At the PBE0-D3(BJ)//ωB97X-D3(BJ) level, the gas-phase dissociation LuS → Lu + S (remark: not checked against measurements; includes a large, rough spin-orbit shift; an atom's spin-orbit lowering may be too small) shows a bond dissociation energy (BDE) at 0 K of 5.26 eV.
At the ωB97M-V//ωB97X-D3(BJ) level, the gas-phase dissociation TaO(OMe) → TaO + OCH3 (remark: not checked against measurements; spin-contaminated) shows a bond dissociation energy (BDE) at 0 K of 4.54 eV.
At the ωB97M-V//ωB97X-D3(BJ) level, the gas-phase dissociation TaEtCl3 → TaCl3 + C2H5 (remark: not checked against measurements; a ground state's spin is unsure; spin-contaminated) shows a bond dissociation energy (BDE) at 0 K of 2.65 eV.
At the ωB97M-V//ωB97X-D3(BJ) level, the MoCl₂Br₂ + Br channel of gas-phase MoCl₂Br₃ dissociation (remark: not checked against measurements) shows a bond dissociation energy (BDE) at 0 K of 0.97 eV.
At the PBE0-D3(BJ)//ωB97X-D3(BJ) level, the unimolecular gas-phase decomposition of ZrF(OH)₂ to ZrF(OH) + OH (remark: not checked against measurements; a ground state's spin is unsure) shows a bond dissociation energy (BDE) at 0 K of 5.57 eV.
According to CCSD(T)//ωB97X-D3(BJ), the gas-phase dissociation C3H6 → allyl + H (parent molecule: propene, allyl: allyl radical) (remark: not checked against measurements) has a bond dissociation energy (BDE) at 0 K of 3.72 eV.
At the r2SCAN-D4//ωB97X-D3(BJ) level, W–NH₃ bond cleavage in gas-phase W(NH₃) (remark: not checked against measurements; a ground state's spin is unsure) shows a bond dissociation energy (BDE) at 0 K of 0.62 eV.
At the PBE0-D3(BJ)//ωB97X-D3(BJ) level, the gas-phase dissociation WHF → WH + F (remark: not checked against measurements) shows a bond dissociation energy (BDE) at 0 K of 5.49 eV.